compound & symmetry & functional & remark & E$_f$ [eV/atom] \\
\hline
cubic AuMnSi & F$\bar{4}$3m, no. 216 & PBE & - & 0.05 \\
hexagonal Ta$_3$MoTe$_8$ & P$\bar{6}$m2, no. 187 & LDA & doubtful: it includes the strain energy of another functional's geometry & -0.31 \\
HfSi2CGe2 & P3m1 & PBE & doubtful: it includes the strain energy of another functional's geometry & 0.17 \\
orthorhombic In$_2$AlAs$_2$Sb & Imm2, no. 44 & PBE & - & -0.21 \\
tetragonal barium metaniobate & P4/mmm, no. 123 & MACE-MPA-0 (machine-learned potential) & - & -2.87 \\
trigonal Co$_2$NiSi$_6$ & P$\bar{3}$m1, no. 164 & PBE & - & -0.46 \\
trigonal In$_3$PAs$_2$ & P3m1, no. 156 & PET-MAD-S 1.6+D3(BJ) (machine-learned potential) & - & -0.36 \\
monoclinic Ag$_3$Cu$_9$Sn$_4$ & Pm, no. 6 & PBE & - & 0.04 \\